Computed values

## AsCa5Sb2 (space group Pnma, no. 62)
r2SCAN+rVV10 results
cell volume per atom: 29 Å3/atom

## gadolinium osmium oxide (Gd6OsO12) (space group R-3, no. 148)
r2SCAN results
unsigned quadrupole coupling constant (QCC) of Os: 348 MHz
highest nuclear quadrupole resonance frequency of osmium: 196 MHz

## CrRh5Ir2 (space group I4/mmm)
r2SCAN + spin-orbit coupling results
orbital moment μL of Cr for spins parallel to the c axis: 0.021 μ_B
orbital moment μL of Ir for spins parallel to the c axis: 0.009 μ_B
chromium orbital moment m_orb for S ∥ a: 0.010 μ_B
iridium orbital moment m_orb for S ∥ a: 0.000 μ_B

## Au2P2S6 (space group C2/m, no. 12)
r2SCAN+rVV10 results
gold electric field gradient (Vzz): 14.1 ×10²¹ V/m²
asymmetry parameter η of the Au EFG tensor: 0.19
unsigned quadrupole coupling constant (QCC) of Au: 186 MHz
highest nuclear quadrupole resonance frequency of gold: 93.8 MHz

## O6Si2Zr (space group C2/c, no. 15), Co incorporated on the Zr sublattice
r2SCAN with HSE06 band edges results
remark: further charges may be stable
charge-state transition level (+/0) referenced to the VBM: 0.57 eV

## TiCoIrAl (space group F-43m), 193Ir Mössbauer spectrum
r2SCAN results
quadrupolar splitting for Ir: -0.13 mm/s
iridium electric field gradient (Vzz): -0.87 ×10²¹ V/m²
asymmetry parameter η of the Ir EFG tensor: 0.00

## B2BaO7Sb2 (space group R32, no. 155), Sb on the Ba site, in the growth that favours it most
r2SCAN with HSE06 band edges results
remark: further charges may be stable
defect formation energy at the valence band maximum (q = +1): 0.40 eV

## La2MgIn2 (space group P4/mbm)
r2SCAN results
unsigned quadrupole coupling constant (QCC) of Mg: 6.17 MHz
highest nuclear quadrupole resonance frequency of magnesium: 1.85 MHz